* Sr2AgAuO4 [C2/m, no. 12]: MS0 electron effective mass 1.18 electron masses
* Cs3HF2 [P-3m1, no. 164]: DFT (PBEsol) electron effective mass 0.48 electron masses
* CaCdSe2 [R-3m, no. 166]: DFT (PBEsol) electron effective mass 0.13 electron masses
* Sr4SSe3 [P4/mmm]: SCAN (remark: doubtful) electron effective mass 0.40 electron masses